TiV2MoO10 in P4mm, Cl_O defect (next to 1 V), 10% Cl
functional: DFT (PBE)
⟨dNN⟩ at the dopant site: 2.245 Å
relative change in volume per atom: 30.99 %

tetratantalum hafnium pentacarbide in C2/m, H_i^{0} defect, 30-atom cell, from the pure elements
functional: r2SCAN+D3(BJ)
remark: doubtful: it includes the strain energy of another functional's geometry
ΔEf: 1.95 eV

AlB3P4 in P-43m
functional: DFT (PBEsol)
incompressibility: 136 GPa

Ba2SnTiO6 in Fm-3m
functional: HSEsol
theoretical VBM–CBM gap: 4.16 eV

Ga2NP(100) surface in Pmn21, 3.5 Å film
functional: PW91
theoretical direct band gap: 2.885 eV

Ni2Ag3, (100) film, about 8 Å thick, with Mg for the outermost Ag
functional: DFT (r2SCAN)
near-Fermi-level density of states (DOS, window half-width ≈ 0.2 eV): 0.643 states/eV per atom

YSc2N3(001) surface in Cmcm, 7.0 Å film
functional: r2SCAN+D3(BJ)-ATM
surface energy: 1.35 J/m²

SnGeTe2(010) surface in Cm, 6.4 Å film
functional: DFT (LDA)
electron affinity: 4.46 eV

chromium silicon tritelluride in R-3, P_Te defect, 1 in 18
functional: r2SCAN+rVV10
remark: doubtful: it includes the strain energy of another functional's geometry
substitutional energy: 1.05 eV

Cd4S3Se in P3m1, Au_Cd defect (site 4 of 4), 25% Au
functional: DFT (PBEsol)
remark: doubtful
net spin magnetization integrated over the cell: 0.051 Bohr magnetons
max. atomic spin moment ms: 0.018 Bohr magnetons

alpha-germanium(II) sulfide, free-standing 2D crystal, 2 layers
functional: rev-vdW-DF2
remark: doubtful
hole effective mass (harmonic mean over directions): 1.397 m_0

WSiC2 in P3m1
functional: rVV10
remark: doubtful: it includes the strain energy of another functional's geometry
E_f: 0.20 eV/atom

AlBN2(11-20) surface in P3m1, 8.6 Å film
functional: HSE06@PBE
VBM depth below vacuum: 6.01 eV

GeSi3(11-20) surface in P3m1, 7.8 Å film, hydrogen-capped
functional: DFT (PBE)
VBM depth below vacuum: 4.85 eV

ScCd3, (0001)-oriented slab, about 10 Å thick, with Zn for the outermost Cd
functional: DFT (PBEsol)
remark: doubtful
near-Fermi-level density of states (DOS, window half-width ≈ 0.2 eV): 0.669 states/eV per atom

Co3Pd in Pm-3m
functional: DFT (PBE)
density ρ: 9.631 g cm⁻³
average nearest-neighbor distance ⟨dNN⟩: 2.585 Å
a-axis lattice constant: 3.655 Å
average nearest-neighbor distance around Pd (CN = 12): 2.585 Å
average nearest-neighbor distance around Co (CN = 12): 2.585 Å

calcite-type aluminium orthoborate, Sn_Al defect, 1 in 8
functional: DFT (PBE)
substitutional energy: 5.85 eV

MgCdZn2O4 in Pm
functional: SevenNet-0 (machine-learned potential)
Voigt–Reuss–Hill shear modulus: 33.61 GPa
Hill Young's modulus EH: 91.96 GPa

WGeSi in Amm2
functional: DFT (PBE)
near-Fermi-level density of states (DOS, window half-width ≈ 0.4 eV): 0.203 states/eV per atom

Hf2MoSiC4 in P3m1, Sb_Hf defect (site 1 of 2), 1 in 8
functional: DFT (r2SCAN)
remark: doubtful
near-Fermi-level density of states (DOS, window half-width ≈ 0.4 eV): 0.407 states/eV per atom

rock-salt TiN in Fm-3m, (001) surface, 4.2 Å film
functional: WC
near-Fermi-level density of states (DOS, window half-width ≈ 0.2 eV): 0.526 states/eV per atom

AlIn2Ga3As6 in Cm
functional: MACE-MPA-0+D3(BJ) (machine-learned potential)
average volume per atom: 24.8 A^3/atom

SnPtSSe3 in Pm, free-standing 2D crystal, 4 layers
functional: hybrid DFT (HSE06)
remark: doubtful
VBM depth below vacuum: 5.13 eV

cobalt difluoride in P42/mnm, V_Co^{0} defect, 24-atom cell
functional: LDA+U
net spin magnetization integrated over the cell: 23 Bohr magnetons
max. atomic spin moment ms: 2.973 Bohr magnetons

Li5Cl4Br in I4/mmm, Br_Cl^{0} defect (site 1 of 2), 50-atom cell
functional: DFT (r2SCAN)
theoretical widest band gap in the vicinity of the Fermi level: 6.611 eV
theoretical HOMO-LUMO energy gap ΔEHL: 6.611 eV

copper tungsten sulfide in P-42m, free-standing 2D crystal, 3 layers
functional: hybrid DFT (HSE06)
theoretical direct band gap: 2.443 eV

LiGaTe2 in R3m, (11-20) surface, 4.3 Å film
functional: DFT (PBEsol)
average nearest-neighbor distance ⟨dNN⟩: 2.554 Å
film thickness (nucleus to nucleus): 3.183 Å
smallest interatomic separation: 2.480 Å

Ge2Si3C3Sn2 in P3m1, Li_i^{0} defect, 30-atom cell, from the pure elements
functional: PW91
remark: doubtful: it includes the strain energy of another functional's geometry
ΔEf: 0.77 eV

ZrSn2S6 in C2/m
functional: r2SCAN+D3(BJ)
mean interlayer spacing ⟨d⟩: 5.934 Å

InGaS2 in R3m, Sb_S defect (next to 3 Ga), 25% Sb
functional: PBE+D3(BJ)
a-axis lattice constant: 3.734 Å
c-axis length: 24.93 Å
mean distance between the dopant and its 3 nearest neighbours: 2.746 Å
relative change in volume per atom: 6.164 %

copper zinc tin sulphide in I-42m, Ga_Sn defect, 1 in 4
functional: DFT (r2SCAN)
a-axis lattice constant: 5.361 Å
c-axis length: 10.84 Å
mean distance between the dopant and its 4 nearest neighbours: 2.304 Å
relative change in volume per atom: -1.652 %

GaAlS3(010) surface in Cm, 7.2 Å film
functional: PBE+D3(BJ)
electron affinity: 3.99 eV